Simulation summary

Crystal, Symmetry, Case, Theory, Remark, ΔE_sub [eV]
tetragonal Co₂ZrSi₂, I4/mmm, "silver atom occupying a zirconium lattice site, on 1 of 5 sublattice sites", HSE, doubtful: it includes the strain energy of another functional's geometry, 4.09
monoclinic Y₄BiAs₂Se, P2/m, "tantalum atom occupying an yttrium lattice site (next to 3 As, 2 Bi and 1 Se), on 1 of 16 sublattice sites", r2SCAN+SOC, doubtful: it includes the strain energy of another functional's geometry, 3.97
In5Sn2Bi5, C2/m, "Ge substituting for Bi (12-fold site), 1 in 15", r²SCAN, doubtful: it includes the strain energy of another functional's geometry, 0.68
Ta₂AlC MAX phase, P6₃/mmc, "cadmium atom occupying an aluminum lattice site, on 1 of 8 sublattice sites", GGA-PBEsol, -, 1.00
kesterite-type Cu₂ZnSnSe₄, -, "scandium atom occupying a tin lattice site, on 1 of 5 sublattice sites", r2SCAN+D3(BJ)-ATM, -, -2.76
orthorhombic RhIn₅, Pmma, "silver atom occupying an indium lattice site (site 1 of 4), on 1 of 20 sublattice sites", MACE-MPA-0 (machine-learned potential), -, 0.14
tetragonal ZnIn₂Se₄, I4₁/amd, "silver atom occupying a zinc lattice site, on 1 of 4 sublattice sites", r2SCAN+rVV10, -, 1.75
hexagonal SrPt₂Zn₃, P6/mmm, "lanthanum atom occupying a strontium lattice site, on 1 of 6 sublattice sites", r2SCAN+D3(BJ), -, -0.55
hexagonal La₅Sb₃, P6₃/mcm, "gallium atom occupying an antimony lattice site, on 1 of 12 sublattice sites", WC, doubtful: it includes the strain energy of another functional's geometry, 1.88
monoclinic Cs₂PdBi₂, C2/c, "potassium atom occupying a cesium lattice site (18-fold site), on 1 of 12 sublattice sites", MACE-MPA-0 (machine-learned potential), -, 0.32
orthorhombic Sc₅Fe₂Cu, Fmmm, "silver atom occupying a copper lattice site, on 1 of 4 sublattice sites", HSE, -, -0.55
monoclinic YLuO₃, Cm, "sulfur atom occupying an oxygen lattice site (site 7 of 9), on 1 of 18 sublattice sites", HSE, doubtful, 4.54